First-principles data

Within r²SCAN, trigonal LaPdCrO6 (P-31c, trigonal) is found to have a net spin moment of 0.11 μB/atom.
monoclinic Ag2CuRhF6 (P2_1/c, monoclinic) was studied in r²SCAN, where its net spin moment equals 0.00 μB/atom.
tetragonal NiCrN2 (I-42d, tetragonal) was studied in r²SCAN, where its net spin moment equals 0.00 μB/atom.
Sc6MnIn2 (P-62m) was studied in r²SCAN, where its net spin moment equals 0.01 μB/atom.
Rb2AgCuF6 (Fm-3m) was studied in r2SCAN+U, where its net spin moment equals 0.00 μB/atom.
tetragonal americium disilicide (I4_1/amd, tetragonal) was studied in r²SCAN, where its net spin moment equals 0.00 μB/atom.
tetragonal Ba3Sr12In (P4/mmm, tetragonal) was studied in r²SCAN, where its net spin moment equals 0.00 μB/atom.
fluorite-type cobalt difluoride was studied in r2SCAN+U, where its net spin moment equals 0.00 μB/atom.
Within r²SCAN, tetragonal RbLiPa2S5 (I4/mcm, tetragonal) is found to have a net spin moment of 0.22 μB/atom.
monoclinic CsRb3Np2Te6 (C2/m, monoclinic) was studied in r2SCAN+rVV10, where its net spin moment equals 0.00 μB/atom.
trigonal Li2PuF6 (P-31m, trigonal) was studied in r2SCAN+U, where its net spin moment equals 0.44 μB/atom.
monoclinic Ni4PdPt (C2/m, monoclinic) was studied in r²SCAN, where its net spin moment equals 0.66 μB/atom.
Within r²SCAN, tetragonal MgMnGa2 (P4/mmm, tetragonal) is found to have a net spin moment of 0.00 μB/atom.
Within r²SCAN, trigonal AcScIrO6 (P312, trigonal) is found to have a net spin moment of 0.00 μB/atom.
tetragonal Co8Si (I4/mmm, tetragonal) was studied in r²SCAN, where its net spin moment equals 1.54 μB/atom.
orthorhombic Mn4Ni5Si3 (Amm2, orthorhombic) was studied in r²SCAN, where its net spin moment equals 0.00 μB/atom.